Calculations on the (1 0 0) face of praseodymium iridium germanide PrIr2Ge2 in No. 129 (d_slab = 4.2 Å) with GGA-PBEsol yield a surface energy of 1.4 J/m².

Calculations on the (001) surface of TiNiAl2 in Cmcm (15.6 Å film) with GGA-PBEsol yield a surface energy of 2.3 J/m².

With HSE, we obtain for the (1 1 0) face of Y3ZnGa2 intermetallic in No. 123 (d_slab = 7.4 Å) (remark: doubtful: it includes the strain energy of another functional's geometry) a surface energy of 1.1 J/m².

Calculations on the (110) surface of Co3Si in Cmcm (14.2 Å film) with r²SCAN+rVV10 (remark: doubtful: it includes the strain energy of another functional's geometry) yield a surface energy of 2.4 J/m².

With r²SCAN+SOC, we obtain for the (1 1 0) face of W5Ag2 intermetallic in No. 12 (d_slab = 4.4 Å) (remark: doubtful: it includes the strain energy of another functional's geometry) a surface energy of 2.8 J/m².

Calculations on the (10-10) face of CaAu2In intermetallic in No. 194 (d_slab = 8.1 Å) with SevenNet-l3i5 (machine-learned potential) yield a surface energy of 0.7 J/m².

With PET-OMat-S (machine-learned potential), we obtain for the (0 0 1) face of hafnium tantalum germanide HfTaGe in No. 129 (d_slab = 7.4 Å) a surface energy of 1.7 J/m².

Experiment gives Ga (Cmce) a mean surface energy of 0.767 J/m² (283 to 293 K). Calculations on the (110) surface of Ga in Cmcm (13.1 Å film) with SOGGA (remark: doubtful: it includes the strain energy of another functional's geometry) yield a surface energy of 0.6 J/m².

Calculations on the (001) surface of Li4SeO5 in C2/c (15.5 Å film) with SevenNet-l3i5 (machine-learned potential) yield a surface energy of 0.6 J/m².

With GGA-PBEsol, we obtain for the (1 1 0) face of cesium sodium titanium bromide Cs2NaTiBr6 in No. 225 (d_slab = 15.4 Å) a surface energy of 0.2 J/m².

Calculations on the (110) surface of β-PbO2 in P42/mnm (3.5 Å film) with GGA-PBEsol yield a surface energy of 1.0 J/m².

Calculations on the (0 0 1) face of CoNi5 intermetallic in No. 10 (d_slab = 6.0 Å) with r²SCAN (remark: doubtful: it includes the strain energy of another functional's geometry) yield a surface energy of 2.0 J/m².

Calculations on a (11-20)-oriented H2SSeY2 surface in No. 164 (d_slab = 3.8 Å) with optB88-vdW (remark: doubtful: it includes the strain energy of another functional's geometry) yield a surface energy of 1.0 J/m².

Calculations on the (10-11) face of sodium thorium phosphide Na2ThP2 in No. 164 (d_slab = 10.1 Å) with HSE yield a surface energy of 0.5 J/m².

With GGA-PBEsol, we obtain for the (010) surface of Ag5Sn in Cmmm (6.0 Å film) a surface energy of 1.2 J/m².

With r²SCAN, we obtain for the (110) surface of AgHS in Ama2 (10.8 Å film) a surface energy of 0.1 J/m².

With HSE, we obtain for a (1 0 0)-oriented Bi2Se2Te surface in No. 71 (d_slab = 10.6 Å) a surface energy of 0.4 J/m².

Calculations on the (1 0 0) face of Y2Zn2Al intermetallic in No. 127 (d_slab = 6.9 Å) with HSE (remark: doubtful: it includes the strain energy of another functional's geometry) yield a surface energy of 1.2 J/m².

Calculations on the (0 0 1) face of titanium cobalt phosphide TiCoP in No. 62 (d_slab = 13.5 Å) with PET-OMAD-S (machine-learned potential) yield a surface energy of 2.7 J/m².

With r²SCAN+SOC, we obtain for the (0 0 1) face of Ti6AuGa5 intermetallic in No. 71 (d_slab = 17.7 Å) (remark: doubtful: it includes the strain energy of another functional's geometry) a surface energy of 1.6 J/m².

With r²SCAN+rVV10, we obtain for a (1 0 0)-oriented Al2BiO8Sb surface in No. 65 (d_slab = 9.6 Å) (remark: doubtful: it includes the strain energy of another functional's geometry) a surface energy of 2.2 J/m².

Calculations on the (0 1 0) face of Sr2AuIn3 intermetallic in No. 8 (d_slab = 4.9 Å) with HSE12 (remark: doubtful: it includes the strain energy of another functional's geometry) yield a surface energy of 0.7 J/m².

Calculations on a (1 1 0)-oriented La3NSeTe surface in No. 11 (d_slab = 3.8 Å) with r²SCAN yield a surface energy of 0.7 J/m².

Calculations on the (0 0 1) face of magnesium vanadium sulfide MgV4S8 in No. 216 (d_slab = 14.6 Å) with PET-OMat-S+D3(BJ) (machine-learned potential) yield a surface energy of 0.6 J/m².

Calculations on the (0001) face of VPt3 intermetallic in No. 194 (d_slab = 8.9 Å) with TM (remark: doubtful: it includes the strain energy of another functional's geometry) yield a surface energy of 2.2 J/m².

With r²SCAN+SOC, we obtain for a (1 0 0)-oriented PSb2Y3 surface in No. 139 (d_slab = 8.4 Å) (remark: doubtful: it includes the strain energy of another functional's geometry) a surface energy of 1.1 J/m².

With HSE, we obtain for the (10-10) face of vanadium tungsten germanide V3W3Ge2 in No. 155 (d_slab = 7.9 Å) (remark: doubtful: it includes the strain energy of another functional's geometry) a surface energy of 2.8 J/m².

Calculations on the (0 0 1) face of scandium niobium germanide ScNbGe in No. 139 (d_slab = 22.2 Å) with HSE12 (remark: doubtful: it includes the strain energy of another functional's geometry) yield a surface energy of 1.0 J/m².

Calculations on the (1 1 0) face of potassium sodium palladium selenide KNaPdSe2 in No. 36 (d_slab = 14.3 Å) with r²SCAN (remark: doubtful: it includes the strain energy of another functional's geometry) yield a surface energy of 0.9 J/m².

With r²SCAN+SOC, we obtain for the (1 1 0) face of RhPd8 intermetallic in No. 139 (d_slab = 11.6 Å) (remark: doubtful: it includes the strain energy of another functional's geometry) a surface energy of 1.7 J/m².

With MACE-MPA-0 (machine-learned potential), we obtain for the (100) surface of La3Al2Sn2 in Immm (8.8 Å film) a surface energy of 0.8 J/m².

Calculations on the (1 1 1) face of Mn3Rh intermetallic in No. 221 (d_slab = 4.1 Å) with WC (remark: doubtful: it includes the strain energy of another functional's geometry) yield a surface energy of 2.8 J/m².